DFT results

ordered ZnS$_{0.5}$Te$_{0.5}$ in P3m1, #156, (0001) in-plane biaxial strain of -2%
functional: GGA-PBE
V/N: 23.9 Å³ per atom

ZnMgSSe in P3m1, #156
functional: revPBE
direction-averaged hole mass m$_{h}$ (harmonic mean): 0.500 mₑ